Simulation summary

r2SCAN meta-GGA gives La/P co-substituted Pca2₁ HfO2 (La on 3.12% of cation sites, P on 3.12% of cation sites) (fully relaxed, single Hf30LaPO64 SQS) (remark: not checked against measurements) a unit-cell edge length a of 5.271 Å, a cell length b of 5.046 Å and a unit-cell parameter c of 5.097 Å. r2SCAN meta-GGA gives a Zn atom (bonded to 6 O; 3.56 Å from the defect) at an O vacancy (charge +2; the missing O was bonded to 2 In and 2 Zn; nearest metals Zn at 2.2 Å, In at 2.5 Å, Zn at 2.6 Å, In at 2.7 Å and Zn at 3.6 Å) in amorphous In-Ga-Zn-O (In:Ga:Zn = 3:1:1) (remark: not checked against measurements; a learned potential made the glass; without the cell's charged background, about 0.2 eV higher per unit of positive charge; with the core hole its sign may differ) an initial-state ΔBE(Zn 1s) vs. the Zn mean in the defect-free film of -0.10 eV and an initial-state chemical shift of the Zn 1s XPS binding energy from the same atom's defect-free value of 0.01 eV. r2SCAN+rVV10 on rescaled rev-vdW-DF2 geometries gives Cl at a subsurface interstitial site of the N-terminated ε-phase TaN(10-11) surface (1.2 Cl atoms/nm², lowest-energy site 2.15–4.3 Å below the surface) (remark: the same calculation in rev-vdW-DF2 missed its lab check on pure metals; metastable, as a structure with a displaced host atom lies lower) a ΔE_abs = E(host + Cl) + ½ E(H2, gas) − E(host) − E(HCl, gas) of 7.56 eV and an energy relative to the Cl adatom of 10.18 eV. G0W0@ωB97X-D3(BJ)//ωB97X-D3(BJ) predicts that gaseous TeH(NHtBu) (name: (tert-butylamido)hydridotellurium) (remark: not checked against measurements) has a negative of the energy of occupied level 14 relative to vacuum, counted from the highest, degenerate levels grouped of 22.4 eV, a negative of the energy of occupied level 15 relative to vacuum, counted from the highest, degenerate levels grouped of 24.3 eV and a negative of the energy of occupied level 16 relative to vacuum, counted from the highest, degenerate levels grouped of 27.5 eV. BEEF-vdW on rev-vdW-DF2 geometries predicts that an ordered monolayer of the phosphonic acid C4H11O3P (R-PO(OH)2 → RPO3* + H2, R = butyl) on clean Pt(111) (grafting density 4.28 molecules/nm², 2 per simulation cell) (remark: this kind of calculation missed its lab check; such changes were mostly too negative) has a Φ_coated − Φ_uncoated of -1.37 eV. LAK on r2SCAN geometries predicts that a Zn atom (bonded to 5 O; 3.63 Å from the defect) at an O vacancy holding one H (charge -1; as H on metal; the missing O was bonded to 1 Ga and 3 Zn; nearest metals Zn at 1.9 Å, Zn at 2.0 Å, Ga at 2.1 Å, Zn at 2.7 Å and Ga at 2.8 Å) in amorphous In-Ga-Zn-O (In:Ga:Zn = 1:3:6) (remark: such values missed their lab check; a learned potential made the glass; metals trap two of the electrons, and in HSE06 such forms are almost never as stable as charge +1) has a ⁶⁷Zn NMR quadrupolar coupling parameter C_Q of 18.6 MHz. r2SCAN meta-GGA gives WC (space group P-6m2, #187) (WC prototype, tensile loading in the [0001] direction at fixed hydrostatic pressure P = 8 GPa, other stresses relaxed, stress and strain referenced to equilibrium at P) a W-C bond length (most elongated bond of this type) under a tensile strain of 0% of 2.186 Å, a W-C bond length (most elongated bond of this type) under a tensile strain of 1% of 2.192 Å, a W-C bond length (most elongated bond of this type) under a tensile strain of 2.5% of 2.203 Å, a W-C bond length (most elongated bond of this type) under a tensile strain of 5% of 2.221 Å, a W-C bond length (most elongated bond of this type) under a tensile strain of 7.5% of 2.240 Å and a W-C bond length (most elongated bond of this type) under a tensile strain of 10% of 2.260 Å. rev-vdW-DF2 gives the reaction Mo(C6H6)2* → Mo(C6H6)* + C6H6* on Si-terminated tetragonal MoSi2(112) precovered with 4.8 H per nm² (1.65 nm² cell) (remark: this method missed its lab check on clean surfaces' barriers; the path may rise further; only an estimate, as no saddle converged) an activation energy from the adsorbed reactant of 1.95 eV and an E_TS relative to the gas-phase reactant of 0.85 eV. r2SCAN meta-GGA predicts that NbN (space group Fm-3m, #225) (uniaxial strain ε_zz, z ⊥ (111), ε_xx = ε_yy = ε_xy = 0) (remark: in r2SCAN the structure is unstable, or nearly so, even before it's strained) has a ΔV/V_0 at 36% tensile strain of 36.0 %, a ΔV/V_0 at 39% tensile strain of 39.0 %, a ΔV/V_0 at 42% tensile strain of 42.0 %, a ΔV/V_0 at 45% tensile strain of 45.0 %, a ΔV/V_0 at 48% tensile strain of 48.0 % and a ΔV/V_0 at 51% tensile strain of 51.0 %. LC-ωPBE-D3(BJ)/SMD//B3LYP-D4 predicts that aqueous-phase Hf–O bond scission in the cluster model Hf(OH)3–OZr(OH)3 of doped or mixed HfO2, etchant H2O2 with its O–O bond unbroken (3 extra explicit H2O, [etchant] = 1 M, incoming ligand coordinates to the metal first) (remark: this method missed its lab check; includes the metal's uptake of water; the metal may hold too few waters; forms with a further bridge, which can be much lower, were left out) has a ΔG_RC relative to isolated reactants (T = 25 °C) of -73.4 kJ/mol, a Gibbs free energy of the first transition state (Hf-O bond formation) relative to the separated reactants at 25 °C of -54.8 kJ/mol, a relative free energy ΔG of IM1 at 25 °C (bond still intact, new ligand other than water at the metal centre, separated reactants taken as zero) of -86.1 kJ/mol, a relative free energy of the bond-intact second intermediate bearing a new non-aqua ligand on the metal (25 °C, sum of isolated reactants set to zero) of -105.1 kJ/mol and a free energy of intermediate 3 with respect to the isolated reactants at 25 °C (bond not yet cleaved, metal bearing a new group other than water) of -103.2 kJ/mol. r2SCAN on r2SCAN+rVV10 geometries gives an O atom (bonded to H and C; donating an H bond to F) of intact adsorbed HCOOH on fluorinated wurtzite ZnO(10-10), with 11.9 F per nm² (coverage 0.75 per nm²) (remark: the surface is metastable, as it has a lower form; at best metastable, as a reacted form is lower) a Bader atomic charge q(O) in the electronic ground state of -1.24 e, a QTAIM charge of O in the presence of the core hole, including the hole's charge of -0.72 e and a screening electrons gained by the adsorbate with the core hole (Bader count, which overstates charge transfer) of 0.16. r2SCAN molecular dynamics gives one impact of a neutral 25 eV Ar atom on aminated monoclinic HfO2(001), with 3.8 bridging NH2 and 3.8 bridging OH per nm², after adding 3.8 HF per nm² (incident along the surface normal, on a trajectory passing 0.12 Å from the F atom 0.3 Å above the top and 1.94 Å from the Hf atom 0.8 Å below the top, substrate at 0 K) (remark: the total energy wasn't well conserved; one trajectory, not a mean) a kinetic energy of the retained atoms at the end of the 397 fs run of 6.32 eV, a final ΔE_pot (t = 397 fs) of 7.39 eV and a dissipated energy E_diss from damping that mimics the surrounding solid (end of run, 397 fs) of 11.06 eV. r2SCAN meta-GGA gives GaSb (F-43m) at a substitutional N doping level of 5.5×10²⁰ cm⁻³ (Sb-site dopant fraction x = 3.12%) (neutral dopants in a periodic supercell, undoped r2SCAN+rVV10 lattice parameters) (remark: not checked against measurements) a calculated lattice-strain contribution to the doping-induced band gap change of 0.182 eV. DFT (PBEsol) gives an atomic Cu adsorbate on the (100)-oriented surface of TiN (space group Fm-3m, #225) ((501) stepped surface, unreconstructed, step direction [010], terrace width 10.5 Å, one Cu every 8.4 Å along the step, Cu at the step bonding to 1 edge N, 1 N at the step base, 1 Ti below the surface and 2 edge Ti) (remark: not checked against measurements) a ΔE vs. lowest-energy terrace site of -1.38 eV. r2SCAN meta-GGA gives the (H_i–Mg_Ga) defect complex in cubic GaAs (charge 0, atom: Mg with 1 H at 1.93 Å and 3 As at 2.48 to 2.51 Å, part of the defect) a ground-state q_Bader(Mg) of 1.52 e. B2GP-PLYP-D3(BJ)//ωB97X-D3(BJ) predicts that e + MoO2Cl2(THF) → MoO2Cl(THF)⁻ + Cl (gas-phase dissociative attachment, anion as a weakly bound complex of fragments) (thf: tetrahydrofuran) (remark: not checked against measurements; a ground state's spin is unsure) has a thermochemical threshold at 0 K of 2.40 eV. r2SCAN+rVV10 predicts that a 6-atom platinum cluster on oxygen-covered W(110) (1/2 monolayer, three-fold hollows, 2×1) (putative global minimum, unreacted with the surface) (remark: this method missed its lab check; a larger cell may hold a lower, longer shape; rests on an intact structure that is metastable against reacting with the surface; the flat form isn't level) has a binding energy per atom relative to isolated adatoms (positive = bound) of -0.40 eV, a dissociation energy for loss of one atom as an isolated adatom of -0.14 eV, a ΔE per atom relative to bulk metal of 0.71 eV, a binding energy per atom relative to free atoms (positive = bound) of 5.40 eV, a dissociation energy into adsorbed 4-atom and 2-atom clusters of -1.24 eV and a dissociation energy into adsorbed 3-atom and 3-atom clusters of -3.46 eV. RPBE//rev-vdW-DF2 gives the reaction CH2C(O)CHC(O)O* + O* → CHC(O)CHC(O)O* + OH* on the Rh(100) surface an activation energy relative to the separately adsorbed reactants of 1.37 eV. r2SCAN meta-GGA predicts that interstitial oxygen in amorphous indium gallium zinc oxide (In:Ga:Zn = 4:1:1) (at a site where it rests at charge 0 as a peroxide ion, with O bonded to In at 2.32 Å, In at 2.35 Å, Zn at 2.49 Å, and O bonded to In at 2.24 Å, In at 2.27 Å, In at 2.62 Å) (remark: a learned potential made the glass; not checked against measurements, and a related check on crystals missed; a single hole may be bound too weakly; one site in one model; includes a lasting rearrangement of the glass) has an effective correlation energy U_eff of -0.55 eV. LAK on r2SCAN geometries gives an O atom (bonded to 1 In and 2 Ga; 3.87 Å from the defect) at interstitial H (charge -1; as H on metal; nearest metals In at 1.9 Å, In at 1.9 Å, In at 2.8 Å, Ga at 3.0 Å and Ga at 3.1 Å) in amorphous In-Ga-Zn oxide (In:Ga:Zn = 2:3:1) (remark: such values missed their lab check; a learned potential made the glass; usually not the lowest form at this charge; includes a lasting rearrangement of the glass; the sign means little, as η is near 1) an electric quadrupole coupling constant C_Q of the O-17 nucleus of 2.73 MHz. transition-state theory on rev-vdW-DF2//r2SCAN+rVV10 predicts that the reaction Si2H6(g) + H* → Si2H5* + H2(g) (exchange with a surface group; the molecule's Si atom gives one of its own H atoms to the leaving group, and takes the surface's) at a surface Ge atom on H-covered Ge(001)-2×1 (surface cell area 2.56 nm²) (remark: not checked against measurements) has a log10 of the number of barrier crossings per second per free site from the gas at 1 Torr, 300 °C of -12.0, a log10 of the number of barrier crossings per second per free site from the gas at 1 Torr, 400 °C of -9.6, a log10 of the number of barrier crossings per second per free site from the gas at 1 Torr, 500 °C of -7.9, a log₁₀ of the first-order rate constant for reaction from the adsorbed state, in s⁻¹, at 300 °C of -3.9, a log₁₀ of the first-order rate constant for reaction from the adsorbed state, in s⁻¹, at 400 °C of -1.3 and a log₁₀ of the first-order rate constant for reaction from the adsorbed state, in s⁻¹, at 500 °C of 0.7. PBEsol on HSE06 geometries predicts that the (O_i–Cl_O) defect complex in monoclinic ZrO2 (space group P21/c, #14) (charge -2, spin 1/2, on the O site with 3 Zr at a mean 2.09 Å, about C1 symmetry, nucleus: Zr with 7 O at 2.06 to 2.28 Å, 3.15 Å from the atom with the most spin) (remark: not checked against measurements) has a quadrupolar coupling constant of ⁹¹Zr of -12.0 MHz. r2SCAN molecular dynamics predicts that the recoil ejection of SiCl(OH) from the surface of 9.7 nm⁻² geminal-silanol α-quartz SiO2(0001) modified by Cl replacement of OH at 0.7 nm⁻² (21.83 eV recoil of SiCl(OH) as a whole along the outward surface normal, 2 Si-O bonds to the surface, Si 1.60 Å below the highest atom, 1.44 nm² cell, 0 K, single trajectory, departing fragment = kicked atoms plus any ligands still attached, minus any atoms that broke away) has a surface-normal kinetic energy of the escaping fragment at 91.42 fs of 1.91 eV. r2SCAN+rVV10 predicts that a free-standing Hf0.5Zr0.5O2 slab (parent phase: polar orthorhombic Pca21, orientation: (010), cation layers: 2) (polar along c, Hf and Zr alternating plane by plane, in-plane lattice vectors relaxed, areas kept as cut, clean) (remark: not checked against measurements; the film left that phase as it relaxed, and what it became depends on the search; rough) has a triplet–singlet energy difference (positive when the singlet is lower) of 5.9 eV. r2SCAN on HSE06 geometries gives the (N_O–C_N) defect complex in sinoite (Si2N2O) (charge -1, spin 1/2, about C1 symmetry, nucleus: Si with 3 N at 1.62 to 1.76 Å and 1 C at 1.82 Å, 1.82 Å from the atom with the most spin) (remark: the isotropic part lacks core polarization) a ²⁹Si isotropic hyperfine coupling constant of 25.7 MHz and an anisotropic part b of the silicon-29 hyperfine interaction (where A∥ = a + 2b) of 0.79 MHz. rev-vdW-DF2 gives the reaction MoO2(acac)2* + O* → MoO2(CH3C(O)CHC(CH2)O)(acac)* + OH* on Mo(111) (acac: acetylacetonate) a ZPE difference between transition state and initial state of -0.15 eV. binary-encounter-Bethe (BEB) theory on G0W0 levels//ωB97X-D3(BJ) predicts that gaseous AsCl2(SMe) (name: dichloro(methanethiolato)arsine) (remark: this method missed its lab check) has a peak total electron-impact ionisation cross-section of 17.8 Å². HSE06//r2SCAN+rVV10 gives the Si adatom on single-layer 1T-HfSe2 (remark: the same calculation in r2SCAN+rVV10 missed its lab check on barriers; the program warned about an electronic state; may depend on the cell and k-mesh) a lowest hopping diffusion barrier of 0.577 eV. rev-vdW-DF2 predicts that the Ni adatom on freestanding monolayer 2H-MoS2 under 4% biaxial tensile strain (remark: not checked against measurements) has a defect formation energy in the neutral charge state, with the Ni chemical potential set by fcc Ni of 1.29 eV. ωB97M-V/SMD//B3LYP-D4 gives the aqueous cleavage of the Si-O bond of Si(OSiH3)2(OH)-OH (a cluster model of SiO2) by acid hydrolysis with H3O⁺ (3 further explicit waters, etchant at 1 mol/L, associative path) (remark: this method missed its lab check; the change with temperature is unreliable; probably too high, as the hydronium must stay beside the bond) an overall free-energy barrier ΔG‡ (80 °C, largest climb from the reactants or any earlier minimum) of 82.4 kJ/mol, a common logarithm of the transition-state theory (TST) rate per bond per second in 1 molar etchant at 80 °C of 0.7, an overall free-energy barrier ΔG‡ (160 °C, largest climb from the reactants or any earlier minimum) of 97.4 kJ/mol and a common logarithm of the transition-state theory (TST) rate per bond per second in 1 molar etchant at 160 °C of 1.2. DFT (PBEsol) gives adsorbed atomic H on the (111) surface of Al (space group Fm-3m) (unreconstructed, with the B step (close-packed, with a triangular microfacet), on the vicinal (332) surface with terraces 13.1 Å wide, one H per 8.5 Å of step, with H at the step, bonded to 2 Al of the step's edge) (remark: not checked against measurements) a ΔE vs. lowest-energy terrace site of -0.01 eV. r2SCAN-D4/SMD//B3LYP-D4 gives In-N bond breaking by H2O in the water-solvated In(OH)F(H2O)-NHIn(OH)2(H2O) cluster model of InN (pure-water hydrolysis, 3 explicit water molecules added) (remark: this method missed its lab check; the change with temperature is unreliable; the metal has fewer neighbors than in many solids, so may react far more easily than its film; the metal may hold too few waters; ωB97M-V's barriers on metals are below measured ones; forms with a further bridge, which can be much lower, were left out) a common logarithm of the transition-state theory (TST) rate per bond per second in pure water at 80 °C of 4.0 and a common logarithm of the transition-state theory (TST) rate per bond per second in pure water at 160 °C of 5.5.